Computed values

compound & symmetry & system & theory & remark & result \\
\hline
monoclinic hafnium(IV) oxide & P2$_{1}$/c, monoclinic & C–Si complex (C$_{\mathrm{O}}$–Si$_{\mathrm{Hf}}$), O site surrounded by 4 Hf atoms averaging 2.20 Å away, m$_{tot}$(q = 0) = 0 μB, m$_{tot}$(q = -1) = 1 μB & HSE06 hybrid DFT & it has rearranged away from the named sites; one charge is never the lowest (negative U); a lower electronic state was found; from an extrapolated curve; such values missed their lab check & ΔE$_{rel}$ at q = -1, initial geometry q = 0 2.84 eV \\
bixbyite diindium trioxide & - & Te dopant on an O site, net spin moment: 0 μB for charge +4, 1 μB for charge +3 & HSE06 hybrid DFT & it has rearranged away from the named sites; one charge is never the lowest (negative U); such values missed their lab check & ΔE$_{rel}$ at q = +4, initial geometry q = +3 1.20 eV; S (q = +4, from the q = +3 geometry) 51; energy of the effective phonon mode at charge +4, 1D configuration coordinate for the +4/+3 transition 20 meV; energy of the effective phonon mode at charge +3, 1D configuration coordinate for the +4/+3 transition 20 meV \\
quartz (silicon(IV) oxide) & P3$_{2}$21, trigonal & Hf–Na complex (Hf$_{\mathrm{Si}}$–Na$_{\mathrm{i}}$), net spin moment: 1 μB for charge 0, 0 μB for charge -1 & HISS & one charge is never the lowest (negative U); a lower electronic state was found; such values missed their lab check & ΔE$_{rel}$ at q = 0, initial geometry q = -1 3.30 eV; ΔE$_{rel}$ at q = -1, initial geometry q = 0 3.01 eV \\
baddeleyite (zirconium(IV) oxide) & - & Pt dopant on a Zr site, net spin moment: 1 μB for charge -3, 0 μB for charge -4, metastable defect configuration for charge -3 & DD-r2SCAN & it has rearranged away from the named sites; one charge is never the lowest (negative U); such values missed their lab check & ΔE$_{rel}$ at q = -3, initial geometry q = -4 1.28 eV; S (q = -3, from the q = -4 geometry) 47; energy of the effective phonon mode at charge -3, 1D configuration coordinate for the -3/-4 transition 23 meV; ΔE$_{rel}$ at q = -4, initial geometry q = -3 1.51 eV; S (q = -4, from the q = -3 geometry) 64; energy of the effective phonon mode at charge -4, 1D configuration coordinate for the -3/-4 transition 20 meV \\
hafnon (hafnium(IV) silicate) & - & Cu dopant on a Hf site, net spin moment: 4 μB for charge +1, 3 μB for charge 0 & HISS & the same atoms are lower as another defect; the spin is unsure; a lower electronic state was found; such values missed their lab check & ΔE$_{rel}$ at q = +1, initial geometry q = 0 1.45 eV; S (q = +1, from the q = 0 geometry) 41; energy of the effective phonon mode at charge +1, 1D configuration coordinate for the +1/0 transition 30 meV; ΔE$_{rel}$ at q = 0, initial geometry q = +1 1.48 eV; S (q = 0, from the q = +1 geometry) 41; energy of the effective phonon mode at charge 0, 1D configuration coordinate for the +1/0 transition 31 meV \\
corundum (aluminum(III) oxide) & - & C–H complex (C$_{\mathrm{O}}$–H$_{\mathrm{i}}$), net spin moment: 0 μB for charge +1, 1 μB for charge 0 & r2SCAN meta-GGA & a lower electronic state was found; such values missed their lab check & ΔE$_{rel}$ at q = +1, initial geometry q = 0 1.50 eV; ΔE$_{rel}$ at q = 0, initial geometry q = +1 4.48 eV \\
fluorite calcium difluoride & - & O dopant on a F site, net spin moment: 0 μB for charge +1, 1 μB for charge 0 & HSE06 hybrid DFT & a lower electronic state was found; such values missed their lab check & ΔE$_{rel}$ at q = +1, initial geometry q = 0 3.32 eV; ΔE$_{rel}$ at q = 0, initial geometry q = +1 5.66 eV \\
wurtzite gallium mononitride & P6$_{3}$mc, hexagonal & Be–vacancy complex (Be$_{\mathrm{Ga}}$–V$_{\mathrm{N}}$), net spin moment: 0 μB for charge +2, 1 μB for charge +1 & HISS & one charge is never the lowest (negative U); such values missed their lab check & ΔE$_{rel}$ at q = +2, initial geometry q = +1 1.04 eV; S (q = +2, from the q = +1 geometry) 44; energy of the effective phonon mode at charge +2, 1D configuration coordinate for the +2/+1 transition 21 meV; ΔE$_{rel}$ at q = +1, initial geometry q = +2 1.09 eV; S (q = +1, from the q = +2 geometry) 42; energy of the effective phonon mode at charge +1, 1D configuration coordinate for the +2/+1 transition 23 meV \\